Calculated properties

When orthorhombic ordered In2.5Al0.5As2N (Pmm2) is calculated with optB88-vdW, the mean atomic volume is 23.4 Å3/atom.
When hexagonal P1 Sb1 Sc1 Ta1 (P-6m2) (P-6m2 ordering, 5% unlike pairs) is calculated with RPBE (remark: doubtful: it includes the strain energy of another functional's geometry), the energy relative to the P-6m2 ordering with 30% unlike pairs is 7.099 meV/atom.
When perovskite CsCdF3 (under biaxial strain of -1.6% in the (001) plane) is calculated with DFT-PBEsol, the E_strain is 3.516 meV/atom and the avg. in-plane stress (+ = tension) is -2.264 GPa.
We ran PBE+D3(BJ) on HfSeS (P-3m1) (-3% biaxial strain in the (0001) plane) and found that its strain component in the direction normal to (0001) is 1.230 %.
When Hf3ZrO8 (P-4m2) (+1.5% biaxial strain in the (100) plane) is calculated with DFT-PBEsol, the electron effective mass m* is 0.99 m_e.
We ran DFT-PBE on Mg3ZnO4 (Pm-3m) and found that its mean atomic volume is 9.9 Å3/atom.
We ran DFT (LDA) on trigonal Cd3 S2 Te1 (P3m1) and found that its heat of formation is -0.53 eV/atom.
When monoclinic ordered In0.4Ga0.6P0.6As0.4 (Cm) is calculated with PET-OMAD-S+D3(BJ) (machine-learned potential) (remark: without LO-TO splitting), the highest-frequency Γ mode without LO–TO splitting is 368 1/cm.
When tetragonal ordered Mg0.2Cd0.8Ag (P4/mmm) (under biaxial strain of -1% in the (110) plane) is calculated with DFT-PBEsol, the near-Fermi-level density of states (DOS, window half-width ≈ 0.2 eV) is 0.246 states/eV per atom, the E_strain is 2.215 meV/atom and the avg. in-plane stress (+ = tension) is -1.865 GPa.
We ran DFT-r2SCAN on monoclinic C5 Nb2 Ta1 W3 (Cm) (under biaxial strain of +1% in the (010) plane) and found that its unit cell dimension a is 5.473 Å, its b-axis lattice constant is 9.341 Å, its lattice parameter c is 5.422 Å, its density ρ is 12.49 g cm⁻³, its mean nearest-neighbour distance is 2.120 Å and its minimum first-shell distance around C is 2.064 Å.
We ran DFT-PBEsol on Ga5ScN6 (Cm) and found that its mean atomic volume is 11.8 Å3/atom.
We ran DFT-PBE on Cd6S5Se (P3m1) and found that its density ρ is 4.777 g cm⁻³, its mean nearest-neighbour distance is 2.570 Å, its unit cell dimension a is 4.214 Å, its lattice parameter c is 20.65 Å and its ⟨d⟩ from the Cd site to its 4 NNs is 2.582 Å.
When WTeMoO9 (P-3m1) (P-3m1 order with 100% unlike pairs) is calculated with DFT-PBEsol, the energy relative to the P3m1 ordering is 0.003 meV/atom.
We ran DFT (LDA) on hexagonal Ag2 Nb1 (P6422) (4.5 GPa) and found that its theoretical band gap Eg is 0.00 eV.
When trigonal Pt1 Se2 Te2 V1 (P3m1) is calculated with rev-vdW-DF2, the density ρ is 7.820 g cm⁻³, the mean nearest-neighbour distance is 2.601 Å, the unit cell dimension a is 3.805 Å, the lattice parameter c is 11.16 Å and the ⟨d⟩ from the V site to its 6 NNs is 2.648 Å.
We ran DFT-HSE06 on a two-dimensional (2D) nanosheet of Ge1 S1 Se1 (at the lattice parameters of SnSSe) (remark: doubtful) and found that its electron affinity (EA) is 6.10 eV.